{"compound": "Mo4SSe7", "space_group": "Pm", "system": "+3% biaxial strain in the (001) plane", "method": "DFT (LDA)", "hole eff. mass (directional harmonic avg.) [m_0]": 0.755}
{"compound": "AsBGaN", "space_group": "P-6m2", "system": "+2% uniaxial strain along [11-20], other dimensions held", "method": "DFT (LDA)", "E_strain [meV atom⁻¹]": 7.465, "uniaxial normal stress (compression negative) [GPa]": 7.590}
{"compound": "WMo3N4", "space_group": "P2/m", "system": "+3% uniaxial strain along [010], other dimensions held", "method": "DFT (r2SCAN)", "density of states N(E) averaged over approximately EF ± 0.2 eV [states/eV per atom]": 0.427}
{"compound": "Ge2PbSi", "space_group": "R3m", "system": "+2.4% uniaxial strain along [0001]", "method": "DFT (PBEsol)", "volume [Å^3/atom]": 26.6}